Computed values

* bcc W Σ3 (112)[1-10] symmetric tilt grain boundary containing F solute, 0.74 nm² per solute atom: r2SCAN meta-GGA (remark: this method missed its lab check) solute segregation energy to the lowest-energy site from a substitutional site in bulk W (negative if bound) -1.15 eV